PBE+D3(BJ) run on MoTaSe4 (P-6m2) finished: density of states within about 0.2 eV of the Fermi level = 0.440 states/eV per atom
PBE run on δ-tungsten mononitride finished: density of states within about 0.2 eV of the Fermi level = 0.525 states/eV per atom, mean Fermi velocity = 6.955 10⁵ m/s
LDA run on Zr₃Si₂ (P4/mbm) finished: density of states within about 0.2 eV of the Fermi level = 0.735 states/eV per atom
LDA run on AlCNi₃ (Pm3̄m), +4.5% strain along [110], no Poisson relaxation finished: density of states within about 0.2 eV of the Fermi level = 0.445 states/eV per atom
rSCAN run on fluorite-type CoSi2 (Fm-3m) finished: density of states within about 0.2 eV of the Fermi level = 0.320 states/eV per atom, mean Fermi velocity = 7.970 10⁵ m/s
PBE run on Ba₂NbSnO₆ (P4/mmm), pressurized to 10 GPa finished: density of states within about 0.2 eV of the Fermi level = 0.318 states/eV per atom
PBE run on Ni₆InAs (P4/mmm), (100) in-plane biaxial strain of +1.2% (remark: doubtful) finished: density of states within about 0.2 eV of the Fermi level = 0.634 states/eV per atom
PBE run on IrPt₂ (Immm), (001) in-plane biaxial strain of +2% (remark: doubtful: the average over energy may be far from the value at the Fermi level itself, and can even change the other way) finished: density of states within about 0.2 eV of the Fermi level = 1.747 states/eV per atom
PBEsol run on SmMn₂Si₂ (I4/mmm), (001) in-plane biaxial strain of -1% finished: density of states within about 0.2 eV of the Fermi level = 2.019 states/eV per atom, spin polarisation near the Fermi level = 64.41 %, largest spin moment on one atom = 5.353 μB, energy relative to the unstrained cell = 1.517 meV/atom, mean in-plane stress, positive in tension = -1.644 GPa
PBEsol run on Lu₂AsN₂ (I4/mmm), pressurized to 2 GPa (remark: doubtful) finished: density of states within about 0.2 eV of the Fermi level = 0.414 states/eV per atom
optB86b-vdW run on Ti₂MoN₃ (P3̄m1) finished: density of states within about 0.2 eV of the Fermi level = 0.510 states/eV per atom
PBEsol run on AlB2-type tantalum diboride (P6/mmm) finished: density of states within about 0.2 eV of the Fermi level = 0.336 states/eV per atom, mean Fermi velocity = 8.792 10⁵ m/s